amorphous In-Ga-Zn oxide (In:Ga:Zn = 2:3:1), O atom (bonded to 1 In and 2 Ga at 1.86 to 2.10 Å), defect-free, quenched sample 4 by r2SCAN (remark: such values missed their lab check; a learned potential made the glass) → C_Q(¹⁷O) 5.33 MHz, electric field gradient asymmetry parameter 0.50
amorphous In-Ga oxide (In:Ga = 1:2), O atom (bonded to 2 In and 2 Ga; 2.85 Å from the defect) at interstitial H (charge -1; as H on metal; nearest metals Ga at 1.7 Å, Ga at 1.9 Å, In at 3.3 Å, Ga at 3.4 Å and Ga at 3.4 Å) by HSE06 on r2SCAN geometries (remark: such values missed their lab check; a learned potential made the glass; usually not the lowest form at this charge) → C_Q(¹⁷O) -3.20 MHz
a-In–Ga–Zn–O with cation ratio In:Ga:Zn = 1:3:6, O atom (bonded to 1 Ga and 2 Zn; 3.58 Å from the defect) at an O vacancy (charge +2; the missing O was bonded to 2 Ga and 1 Zn; nearest metals Ga at 1.6 Å, Ga at 2.0 Å, Zn at 2.4 Å, Ga at 3.3 Å and Zn at 3.3 Å) by LAK on r2SCAN geometries (remark: such values missed their lab check; a learned potential made the glass; includes a lasting rearrangement of the glass) → C_Q(¹⁷O) 3.36 MHz
amorphous In-Ga-Zn oxide (In:Ga:Zn = 1:2:1), O atom (bonded to 2 Ga and 1 Zn; 3.34 Å from the defect) at interstitial H (charge +1; as a hydroxyl; nearest metals Ga at 2.5 Å, Ga at 2.5 Å, Zn at 2.9 Å, In at 3.0 Å and In at 3.9 Å) by HSE06 on r2SCAN geometries (remark: such values missed their lab check; a learned potential made the glass; the sign means little, as η is near 1) → C_Q(¹⁷O) -5.24 MHz
amorphous Ga-Zn oxide (Ga:Zn = 1:1), O atom (bonded to 2 Ga and 1 Zn; 3.64 Å from the defect) at an O vacancy (charge 0; the missing O was bonded to 2 Ga and 1 Zn; nearest metals Ga at 1.5 Å, Ga at 1.6 Å, Zn at 2.3 Å, Zn at 3.3 Å and Ga at 3.6 Å) by LAK on r2SCAN geometries (remark: such values missed their lab check; a learned potential made the glass) → C_Q(¹⁷O) -4.60 MHz
Ga2O3 in the amorphous phase, O atom (bonded to 3 Ga; 3.68 Å from the defect) at an O vacancy holding one H (charge -1; as H on metal; the missing O was bonded to 3 Ga; nearest metals Ga at 1.4 Å, Ga at 1.5 Å, Ga at 2.6 Å, Ga at 2.8 Å and Ga at 3.4 Å) by LAK on r2SCAN geometries (remark: such values missed their lab check; a learned potential made the glass; the structure isn't a minimum in HSE06; metals trap two of the electrons) → C_Q(¹⁷O) 3.71 MHz
melt-quenched amorphous InGaZnO4 (quench rate 270 K/ps), O atom (bonded to 2 In and 2 Ga; to 2 In, 1 Ga and 1 Zn without the defect; 3.94 Å from the defect) at an O vacancy with one H 3.0 Å away (charge -1; as H on metal; the missing O was bonded to 1 In, 1 Ga and 1 Zn; the metals nearest to the vacant site are Zn at 1.6 Å, In at 2.0 Å, Ga at 2.5 Å, Zn at 3.1 Å and Zn at 3.5 Å) by LAK on r2SCAN geometries (remark: such values missed their lab check; a learned potential made the glass; it may ionize in a larger cell; metals trap two of the electrons, and in HSE06 such forms are almost never as stable as charge +1; includes a lasting rearrangement of the glass) → C_Q(¹⁷O) 1.25 MHz
a-In–Ga–Zn–O with cation ratio In:Ga:Zn = 10:1:1, O atom (bonded to 4 In; 3.38 Å from the defect) at interstitial H (charge -1; as a hydroxyl; nearest metals In at 2.7 Å, In at 2.8 Å, Zn at 2.9 Å, In at 3.2 Å and In at 3.3 Å) by LAK on r2SCAN geometries (remark: such values missed their lab check; a learned potential made the glass; it may ionize in a larger cell; metals trap two of the electrons, and in HSE06 such forms are almost never as stable as charge +1) → C_Q(¹⁷O) -2.10 MHz